Calculations on the product complex of the gas-phase ligand exchange Ti(N(CH3)2)2Cl2 + Zn(C2H5)2 → Ti(N(CH3)2)2(C2H5)Cl + Zn(C2H5)Cl (S = 0) with ωB97X-D3(BJ) yield a r(Zn–Cl) for the bond made in the reaction of 2.37 Å and a Mayer bond order for the zinc–chlorine bond established in the course of the reaction of 0.53.